Calculated properties

- LaAgCuGe$_2$ (space group I-4m2): r2SCAN cell length a 4.299 Å, c 10.59 Å
- ordered Ta$_{1.5}$Nb$_{1.5}$Pt(10-10) (space group R32), d$_{slab}$ = 6.3 Å: HSE06 computed band gap E$_g$ 0.0 eV
- Ni$_2$As(111) (space group Fm-3m), d$_{slab}$ = 15.6 Å: r2SCAN+rVV10 DOS near E$_F$ (about ±0.2 eV) 0.802 states/eV per atom
- Co$_3$Cu(11-20) (space group R-3m), d$_{slab}$ = 6.1 Å: HSE06 (remark: doubtful: the cells may be in different spin or electronic states, so their differences needn't come from the stated change) vacuum work function 4.3 eV
- Ti$_3$Cu$_2$Al (space group P4/mmm), neutral titanium on the aluminum site (TiAl), 24-atom supercell, elemental reference states: AM05 (remark: doubtful: it includes the strain energy of another functional's geometry) ΔE$_f$ 0.9 eV
- SrFeOsO$_6$ (space group P312): PBEsol+SOC (remark: doubtful) largest atomic spin magnetic moment 1.398 μ_B, maximum magnitude of the site-projected orbital moment 0.085 μ_B, ΔH$_{mix}$ relative to SrOs$_2$O$_6$ (P-31m) and SrFe$_2$O$_6$ (P-31m) -69.06 meV/atom
- Pt7Ag5 (space group P2/m), (100) surface, 17.8 Å film: PET-OMAD-S (machine-learned potential) surface energy 1.8 J/m2
- Au$_7$Al$_3$ (space group P6$_3$mc), neutral gold vacancy (VAu) (7-fold site), Al-rich environment, 40 atoms per supercell: HSE06 (remark: doubtful: it includes the strain energy of another functional's geometry) ΔE$_f$ 0.5 eV
- AuGeAs$_2$ (space group I-42d), substitutional copper on the gold site (CuAu), 1 of 8 replaced: r2SCAN+SOC DOS near E$_F$ (about ±0.4 eV) 0.406 states/eV per atom
- Zn5SeTe4 (space group I-4m2): HSE06 average volume per atom 28 Å³ per atom
- ordered Hf$_{0.5}$Ti$_{2.5}$N$_2$ (space group P-1), neutral titanium vacancy (VTi) (site 3 of 3), 30-atom supercell, elemental reference states: HSE06 (remark: doubtful: it includes the strain energy of another functional's geometry) ΔE$_f$ 3.2 eV
- fct CoPt, substitutional lutetium on the platinum site (LuPt), 1 of 16 replaced: mBEEF DOS near E$_F$ (about ±0.4 eV) 0.835 states/eV per atom, spin polarization around the Fermi energy -59.04 %, total magnetic moment per cell 36.1 μ_B, largest atomic spin magnetic moment 2.128 μ_B
- La$_2$Ni$_3$Zn$_5$ (space group P-4m2): r2SCAN+rVV10 DOS near E$_F$ (about ±0.4 eV) 0.628 states/eV per atom
- AsSeCl (space group P6$_3$mc): HISS computed smallest direct gap 2.023 eV, directionally averaged hole effective mass (harmonic mean) 0.826 m₀
- NiPdSn8 (space group C222): BEEF-vdW formation energy from the elements -0.1 eV/atom
- MgCuAgI$_4$ (space group I-4): PBEsol effective mass of electrons 0.22 m₀